Calculated properties

* CdZn2S3 (space group I-4m2): DFT-LDA harmonic mean of the directional hole effective masses 0.313 m0
* Zr4Ti4SiGe3 (space group I4mm): PET-OMAD-S (machine-learned potential) polycrystalline shear wave velocity 2.900 km/s, θ_D^el 371.4 K
* Pt2AgGa (space group P4/mmm): WC average DOS within approximately ±0.2 eV of the Fermi level 0.232 states/eV per atom, average band velocity magnitude at E_F 10.48 10⁵ m/s
* beta-MoNi4, (001)-plane biaxial strain: -3%: TM average DOS within approximately ±0.2 eV of the Fermi level 1.099 states/eV per atom
* Ba2HfSe4 (space group I4/mmm), (001)-plane biaxial strain: +0.5%: PBEsol+D3(BJ) atomic volume 29.3 Å3/atom
* Ta3ZrC4 (space group P-6m2): GGA-PBEsol formation enthalpy -0.63 eV/atom
* Fe2SnPb (space group Imm2): r²SCAN atomic volume 19.5 Å3/atom
* 2H-gallium monophosphide, under uniaxial strain of +1.6% in the [11-20] direction: r²SCAN mean strain normal to the load axis -0.337 %